Calculated properties

Task: estimate the PBEsol result for the TaSi2C3 (11-20) surface [P3m1, #156] (7.9 Å slab).
Answer: surface energy 2.3 J/m2

Q: What does WC give for the (110) surface plane of indium monotelluride (InTe) [C2/m, #12] (16.6 Å slab) (remark: doubtful: it includes the strain energy of another functional's geometry)?
A: The surface energy is 0.3 J/m2.

Task: estimate the PBE result for the Ni2GaSb (100) surface [Pmn2_1, #31] (7.3 Å slab) (remark: doubtful: it includes the strain energy of another functional's geometry).
Answer: surface energy 1.0 J/m2

Q: What does PBEsol give for the In3AlP4 (11-20) surface [P3m1, #156] (4.1 Å slab)?
A: The surface energy is 0.6 J/m2.

Task: estimate the WC result for the wurtzite aluminum arsenide (11-20) surface [P6_3mc, #186] (16.0 Å slab) (remark: doubtful: it includes the strain energy of another functional's geometry).
Answer: surface energy 0.8 J/m2

Q: What does PET-MAD-S 1.6 (machine-learned potential) give for the (010) surface of Sb2Te3 [Immm] (9.4 Å film)?
A: The surface energy is 0.2 J/m2.

Task: estimate the PBE result for the δ-Pd2Al3 (0001) surface (10.4 Å slab).
Answer: surface energy 1.4 J/m2

Task: estimate the PBE result for the (001) surface plane of zirconium digermanide (ZrGe2) [Cmcm, #63] (5.7 Å slab) (remark: doubtful: it includes the strain energy of another functional's geometry).
Answer: surface energy 1.3 J/m2

Q: What does PBE give for the (0001) surface of β-Sn3N4 [P63/m] (8.7 Å film)?
A: The surface energy is 1.5 J/m2.

Task: estimate the PET-OMat-S (machine-learned potential) result for the FeBiI (100) surface [Pmn2_1, #31] (7.5 Å slab).
Answer: surface energy 0.5 J/m2

Task: estimate the PBE+D3(BJ) result for the (100) surface of GaAlN2 [Pmn21] (7.9 Å film) (remark: doubtful: it includes the strain energy of another functional's geometry).
Answer: surface energy 2.4 J/m2

Task: estimate the PET-OMat-S (machine-learned potential) result for the rock-salt lead selenide (001) surface [Fm-3m, #225] (15.3 Å slab).
Answer: surface energy 0.2 J/m2

Q: What does PBE give for the (110) surface of W [Im-3m] (17.9 Å film) (remark: doubtful: it includes the strain energy of another functional's geometry)?
A: The surface energy is 3.2 J/m2.
Experiment gives W (Im-3m) a mean surface energy of 2.8 J/m² (crystal-vapor).

Q: What does PBE give for the (110) surface of HgTe [F-43m] (6.9 Å film) (remark: doubtful: it includes the strain energy of another functional's geometry)?
A: The surface energy is 0.1 J/m2.

Task: estimate the PET-OMAD-S (machine-learned potential) result for the WMo2AlN4 (010) surface [Cm, #8] (4.6 Å slab).
Answer: surface energy 1.5 J/m2

Task: estimate the PET-OMat-S+D3(BJ) (machine-learned potential) result for the (11-20) surface of InGaN2 [R3m] (5.1 Å film).
Answer: surface energy 1.7 J/m2